When monoclinic CoTi4S8 (C2/m, monoclinic) is calculated with r2SCAN meta-GGA, the average volume per atom is 17.7 Å3/atom.